Y2LuScO6 (space group P-6m2), S substituting for O (next to 3 Lu), 1 in 18 / MACE-MPA-0 (machine-learned potential) / substitution energy E_sub 4.50 eV
tetragonal Cd2Zn4Ru (space group I4/mmm, no. 139) / PET-OMat-S (machine-learned potential) / volume per atom 17.4 A^3/atom
IrZnIn2 (space group P63/mmc) / BEEF-vdW (remark: doubtful: it includes the strain energy of another functional's geometry) / formation enthalpy -0.09 eV per atom
tetragonal NbTa2TiC4 (space group P4mm, no. 99), Mo_Ta defect (site 1 of 2), 1-in-8 replacement / r²SCAN (remark: doubtful) / substitution energy E_sub 1.55 eV
Au3InAl (space group P21/m), (010) surface, 8.5 Å film / HSE06 (remark: doubtful) / density of electronic states g(E) within roughly 0.2 eV on either side of the Fermi level 0.233 states/eV per atom
FeSi-type AlPd, Mg_Pd defect, 1-in-16 replacement / rVV10 / density of electronic states g(E) within roughly 0.4 eV on either side of the Fermi level 0.192 states/eV per atom
monoclinic CaH2PbO2Br2 (space group Cm, no. 8), Te_Br defect (site 2 of 2), 1-in-8 replacement / DD-PBE0 / computed widest gap in the density of states around EF 2.260 eV / computed occupied-unoccupied gap 0.413 eV / net spin magnetization integrated over the cell 1 μ_B / largest local spin magnetic moment μ_spin 0.546 μ_B
cubic MoW3 (space group Fm-3m, no. 225), Re_W defect (next to 8 W), 1-in-24 replacement / BEEF-vdW (remark: doubtful: it includes the strain energy of another functional's geometry) / substitution energy E_sub 0.05 eV
LaZrGe (space group P4/nmm), neutral La interstitial, 24-atom cell, from the pure elements / PBEsol / formation energy E_f 1.53 eV
SnSeTe (space group Pnma), Sb substituting for Sn, 1 in 8 / r²SCAN / a 16.32 angstrom / lattice parameter b 4.124 angstrom / length of lattice vector c 5.970 angstrom / average distance from the dopant site to its 6 nearest neighbors 2.956 angstrom / change in cell volume per atom -1.425 %
rhombohedral AuSb (space group R-3m, no. 166), (11-20) surface, thickness t = 8.2 Å / r²SCAN / density of electronic states g(E) within roughly 0.2 eV on either side of the Fermi level 0.324 states/eV per atom
orthorhombic strontium peroxide (space group Cmcm, no. 63), (100) surface, thickness t = 12.9 Å / EV93 / valence band maximum below the vacuum level 3.50 eV
cubic CoMn2V (space group Fm-3m, no. 225), (110) surface, thickness t = 8.0 Å / LDA (remark: doubtful: it includes the strain energy of another functional's geometry) / γ_surf 3.26 J m⁻²
Rh2Pt (space group I4/mmm), (110) surface, 9.5 Å film / HSE06 (remark: doubtful: it includes the strain energy of another functional's geometry) / γ_surf 2.49 J m⁻²
trigonal diiron silicide (space group P-3m1, no. 164), Pb_Si defect, 1-in-12 replacement / HSE06 / density of electronic states g(E) within roughly 0.4 eV on either side of the Fermi level 0.378 states/eV per atom / spin polarization around the Fermi energy -47.75 % / net spin magnetization integrated over the cell 57.84 μ_B / largest local spin magnetic moment μ_spin 3.042 μ_B
orthorhombic Co5Fe2Ge (space group Pbam, no. 55), Sb_Ge defect, 1-in-4 replacement / PBEsol (remark: doubtful: it relaxed to a cell whose proportions differ from the given one's by over 8%) / density of electronic states g(E) within roughly 0.4 eV on either side of the Fermi level 0.991 states/eV per atom / spin polarization around the Fermi energy -15.48 % / net spin magnetization integrated over the cell 43.1 μ_B / largest local spin magnetic moment μ_spin 2.578 μ_B
hexagonal Y5Ge3C (space group P63/mcm, no. 193), As_Ge defect, 1-in-12 replacement / r²SCAN / substitution energy E_sub -1.39 eV
tetragonal Pt3NbCa2Ge4 (space group P-4m2, no. 115) / optB88-vdW / density of electronic states g(E) within roughly 0.4 eV on either side of the Fermi level 0.467 states/eV per atom
monoclinic V2Co2MgO8 (space group C2/m, no. 12) / r²SCAN / largest local spin magnetic moment μ_spin 2.604 μ_B
rhombohedral ScBiTe3 (space group R3m, no. 160), sheet, number of layers: 1 / LDA+SOC (remark: doubtful) / valence band maximum below the vacuum level 5.15 eV
C15 Cr2Nb, In_Cr defect, 1-in-16 replacement / PBEsol / density of electronic states g(E) within roughly 0.4 eV on either side of the Fermi level 0.988 states/eV per atom
D024 TiPd3 (space group P63/mmc) / rev-vdW-DF2 / computed energy band gap 0.00 eV
monoclinic Rb5H3Cl2 (space group C2/m, no. 12) / HSE12s / CBM effective mass 0.69 mₑ
stannite copper cadmium germanium selenide (space group I-42m, no. 121) / rMS-RPBEl / computed occupied-unoccupied gap 0.015 eV